Calculated properties

Within r2SCAN, ThNF (thorium nitride fluoride) in R-3m, no. 166 is found to have a ⟨ħω_LO⟩ of 64 meV.

Within r2SCAN, RhGeS in P2_1, no. 4 is found to have a ⟨ħω_LO⟩ of 28 meV.

Within r2SCAN, MgZn3Se4 in I-42m is found to have a ⟨ħω_LO⟩ of 33 meV.

LiCdBO3 in P-6 was studied in r2SCAN, where its ⟨ħω_LO⟩ equals 66 meV.

Within r2SCAN, LaY3S6 in P21/m is found to have a ⟨ħω_LO⟩ of 39 meV.

Within r2SCAN+rVV10 and r2SCAN, Ba3TeS2 in P-3m1, no. 164 is found to have a ⟨ħω_LO⟩ of 27 meV.

Within r2SCAN+rVV10 and r2SCAN, BaB2Se4 in Cccm, no. 66 is found to have a ⟨ħω_LO⟩ of 24 meV.

CsCl-type strontium telluride was studied in r2SCAN+rVV10 and r2SCAN, where its ⟨ħω_LO⟩ equals 19 meV.